formula	space group	theory	result
Ti2OI2	I4/mmm, No. 139	r²SCAN linear response	Curie-Weiss temperature from linear response -837 K; mean-field Néel temperature T_N from linear-response theory 847 K
lithium magnesium germanide Li2MgGe	Fm-3m, No. 225	DFT-HSE06	ρ 2.95 g/cm³; E_hull (compound itself excluded from the hull) 80 meV per atom